First-principles data

Q: What does r2SCAN+rVV10 give for cubic ZrO2(110) with a SiSe2(010) overlayer?
A: The separation work is 0.328 J m-2, the shortest interfacial contact distance is 2.87 Å and the interface dipole potential step ΔV is -0.416 eV.

Q: What does r2SCAN+rVV10 with HSE06 band edges give for Pt(111)/Na2Se(110), lattice match 3 (remark: this method failed a lab check: a barrier's change between two metals on one substrate)?
A: The E_c − E_F at the interface is 0.874 eV and the E_F − E_v at the interface is 2.07 eV.

Q: What does r2SCAN+rVV10 give for Pnnm CuSe2(101) on Pnma SrNbO3(010)?
A: The separation work is 1.84 J m-2, the shortest interfacial contact distance is 3.00 Å and the V_CPD is 2.91 eV.

Q: What does a dielectric-dependent hybrid + SOC give for a BaSnO3/BaxSr1−xHfO3 (x = 0.5) heterostructure, strained to LaInO3 (001)?
A: The valence band offset E_v(BaSnO3) − E_v(Ba0.5Sr0.5HfO3) is -0.0728 eV, the theoretical energy gap of BaSnO3 is 3.04 eV and the theoretical energy gap of Ba0.5Sr0.5HfO3 is 6.00 eV.

Q: What does r2SCAN+rVV10 with HSE06 band edges give for the MoTeS/PdSe2 vdW heterojunction (remark: this method failed a lab check: barrier for holes)?
A: The valence band offset E_v(PdSe2) − E_v(MoTeS) is 0.200 eV.

Q: What does r2SCAN+rVV10 give for KNbO3(100) with a Pt(100) overlayer, lattice match 2 (remark: this method failed a lab check: work of separation)?
A: The separation work is 0.635 J m-2.

Q: What does r2SCAN+rVV10 with HSE06 band edges give for Ca3SnO(100) deposited on CaO(100)?
A: The valence band offset E_v(Ca3SnO) − E_v(CaO) is 4.52 eV and the conduction band offset E_c(Ca3SnO) − E_c(CaO) is -0.549 eV.

Q: What does r2SCAN+rVV10 with HSE06 band edges give for I-43m Li3NbO4(100) on Fd-3m Ge(100), fit 2?
A: The valence band offset E_v(Li3NbO4) − E_v(Ge) is -4.01 eV and the conduction band offset E_c(Li3NbO4) − E_c(Ge) is 0.807 eV.

Q: What does HSE06 with r2SCAN's spin-orbit shift give for the MoTe2/BiClTe vdW heterojunction?
A: The theoretical energy gap of BiClTe is 1.54 eV and the theoretical energy gap of MoTe2 is 1.37 eV.

Q: What does r2SCAN+rVV10 with HSE06 band edges give for the CH/SiH vdW heterojunction?
A: The conduction band offset E_c(CH) − E_c(SiH) is 1.61 eV.

Q: What does r2SCAN+rVV10 give for Mn2Au(103) with a CoSi2(111) overlayer?
A: The separation work is 3.07 J m-2, the shortest interfacial contact distance is 2.38 Å and the V_CPD is 0.763 eV.

Q: What does r2SCAN+rVV10 with HSE06 band edges give for K(100)/orthorhombic perovskite BaTiO3(100) (remark: this method failed a lab check: a barrier's change between two metals on one substrate)?
A: The E_c − E_F at the interface is 0.157 eV and the E_F − E_v at the interface is 3.36 eV.

Q: What does r2SCAN+rVV10 with HSE06 band edges give for Zn(0001) on top of thortveitite-structured Y2Si2O7(110)?
A: The E_c − E_F at the interface is 2.32 eV.

Q: What does r2SCAN+rVV10 give for P4/mmm MnPt(110) on Ibam Na3AgO2(001) (remark: this method failed a lab check: work of separation)?
A: The separation work is 1.21 J m-2.

Task: estimate the dielectric-dependent PBE0 result for a film of a-Zr0.6Al0.4O1.8 on GaN (remark: a learned potential made the glass).
Answer: theoretical E_g (insulator) 6.08 eV

Task: estimate the r2SCAN+rVV10 result for AlAs(110) with a MgSe(100) overlayer.
Answer: separation work 0.722 J m-2, shortest interfacial contact distance 2.60 Å and interface dipole potential step ΔV -1.53 eV

Q: What does r2SCAN+rVV10 with HSE06 band edges give for MoP(10-10)/polar orthorhombic ZrO2(100) (remark: this method failed a lab check: a barrier's change between two metals on one substrate)?
A: The E_c − E_F at the interface is 1.49 eV and the E_F − E_v at the interface is 4.01 eV.

Q: What does r2SCAN+rVV10 with HSE06 band edges give for RuP2(010) deposited on ZnO(11-20)?
A: The valence band offset E_v(RuP2) − E_v(ZnO) is 1.55 eV and the conduction band offset E_c(RuP2) − E_c(ZnO) is 0.0698 eV.

Q: What does r2SCAN+rVV10 with HSE06 band edges give for PtS2(0001) deposited on GaAsO4(0001)?
A: The valence band offset E_v(PtS2) − E_v(GaAsO4) is 2.42 eV and the conduction band offset E_c(PtS2) − E_c(GaAsO4) is -1.69 eV.

Task: estimate the r2SCAN+rVV10 result for ML MoTe2 on a TiTe2 electrode.
Answer: work of adhesion W_adh for rigid separation 0.281 J m-2, interface distance d 3.76 Å, contact work function 5.02 eV and sheet-induced vacuum level shift -0.185 eV

Task: estimate the HSE06 + SOC result for a MgxZn1−xO (x = 0.3125)/ZnO heterostructure, strained to ZnO (10−10).
Answer: conduction band offset E_c(ZnO) − E_c(Mg0.3125Zn0.6875O) -0.402 eV, theoretical energy gap of Mg0.3125Zn0.6875O 3.12 eV and theoretical energy gap of ZnO 2.47 eV

Q: What does r2SCAN+rVV10 give for GaP(110) with a CdZnTe2(100) [zincblende (110)] overlayer?
A: The separation work is 0.526 J m-2, the shortest interfacial contact distance is 2.49 Å and the interface dipole potential step ΔV is -0.303 eV.

Q: What does r2SCAN+rVV10 give for P63/mmc TaS2(0001) on Fm-3m CeO2(111) (remark: this method failed a lab check: work of separation)?
A: The separation work is 0.374 J m-2.

Q: What does r2SCAN+rVV10 with HSE06 band edges give for RuO2(100)/rhombohedral BaTiO3(11-20) (remark: this method failed a lab check: a barrier's change between two metals on one substrate)?
A: The E_c − E_F at the interface is 1.37 eV and the E_F − E_v at the interface is 2.30 eV.

Q: What does r2SCAN+rVV10 give for P-3m1 PtTe2(0001) on Fm-3m Au(111), fit 2?
A: The separation work is 1.07 J m-2, the shortest interfacial contact distance is 2.71 Å and the V_CPD is -0.772 eV.

Task: estimate the r2SCAN+rVV10 result for BaZnOS(010) with a Ta(110) overlayer.
Answer: shortest interfacial contact distance 2.42 Å and interface dipole potential step ΔV 1.66 eV

Task: estimate the r2SCAN result for Y12Mn5C15 (space group P-62m, #189).
Answer: E_form -0.44 eV per atom

Task: estimate the r2SCAN+rVV10 result for triclinic HfZrO4(101) [baddeleyite (-101)] with a TaGe2(10-10) overlayer (remark: this method failed a lab check: work of separation).
Answer: separation work 1.90 J m-2

Task: estimate the r2SCAN+rVV10 with HSE06 band edges result for Au(100)/Pr2O2Se(0001) (remark: this method failed a lab check: a barrier's change between two metals on one substrate; 4f levels left out).
Answer: E_c − E_F at the interface 2.03 eV and E_F − E_v at the interface 0.976 eV

Q: What does r2SCAN+rVV10 give for R-3m BaNiF6(10-10) on P63mc CdSe(11-20)?
A: The separation work is 0.871 J m-2, the shortest interfacial contact distance is 2.15 Å and the interface dipole potential step ΔV is 1.40 eV.

Q: What does r2SCAN give for Hf (space group Fm-3m)?
A: The magnetic moment is 0.00 μB/atom.

Task: estimate the r2SCAN+rVV10 with HSE06 band edges result for RbLaO2(0001) deposited on BaF2(111).
Answer: valence band offset E_v(RbLaO2) − E_v(BaF2) 6.54 eV and conduction band offset E_c(RbLaO2) − E_c(BaF2) 2.45 eV